DFT results

A neutral vacancy on the La sublattice (V_La) in a sheet of LaH2Cl (72-atom cell) was studied in r2SCAN+D3(BJ), where its total spin magnetic moment of the cell equals 1 μB and its largest local magnetic moment (spin contribution) equals 0.052 μB. Within LDA, a neutral Si vacancy (site 1 of 4) in H-type La2Si2O7 in P-1 (44-atom cell) is found to have a total spin magnetic moment of the cell of 1.996 μB and a largest local magnetic moment (spin contribution) of 0.758 μB. Within r2SCAN+rVV10, As incorporated on the O sublattice (As_O) (site 1 of 4) in Ba2ZnO3 in C2/c (1 in 12) (remark: doubtful) is found to have a total spin magnetic moment of the cell of 0.500 μB and a largest local magnetic moment (spin contribution) of 0.180 μB. Co substituting for Cu in delafossite YCuO2 in R-3m (1 in 7) was studied in r2SCAN+rVV10, where its total spin magnetic moment of the cell equals 2 μB and its largest local magnetic moment (spin contribution) equals 1.848 μB. Within PBEsol, Au incorporated on the Cd sublattice (Au_Cd) (site 1 of 4) in ordered Cd0.5Zn0.5S0.75Se0.25 in R3m (1 in 12) (remark: doubtful) is found to have a total spin magnetic moment of the cell of 0.361 μB and a largest local magnetic moment (spin contribution) of 0.063 μB. A neutral vacancy on the Zn sublattice (V_Zn) (site 6 of 7) in ordered Mg0.125Zn0.875O in Cm (32-atom cell) was studied in PBEsol+D3, where its total spin magnetic moment of the cell equals 1.925 μB and its largest local magnetic moment (spin contribution) equals 0.393 μB. Cd incorporated on the Ni sublattice (Cd_Ni) in trirutile NiTa2O6 (1 in 4) was studied in optPBE-vdW, where its total spin magnetic moment of the cell equals 6.001 μB and its largest local magnetic moment (spin contribution) equals 1.569 μB. Within LDA, substitutional B on the Zn site in ZnO2 in Pa-3 (1/8 substitution) is found to have a total spin magnetic moment of the cell of 0.999 μB and a largest local magnetic moment (spin contribution) of 0.334 μB.